Q: What does r²SCAN on r²SCAN+rVV10 geometries give for a surface Cu atom (bonded to 8 Cu, and to 2 C and Co of the adsorbate; 0.1 Å above the adsorbate-free surface's top heavy atom) beside the adsorbed product of the step CoCp(CO)2 → Co(C5H5)(CO)* + CO* on bare (100)-oriented copper surface (surface concentration Γ = 0.99 nm⁻²) (remark: the product may have lower forms)?
A: The Bader charge of Cu (ground state) is 0.14 e and the Bader charge of Cu (with the core hole, counting its charge) is 0.63 e.

Q: What does r2SCAN give for copper diffusion via vacancies in Ni1 Si2 (space group Fm-3m) (on the Ni sublattice, in a pair with one Ni vacancy)?
A: The Bader charge of Cu (in the lowest state) is -0.58 e, the magnetic moment of Cu (in the lowest state) is 0 μB, the relaxation volume (in the lowest state) is -0.9 Å³ and the shortest Cu-Si distance (in the lowest state) is 2.37 Å.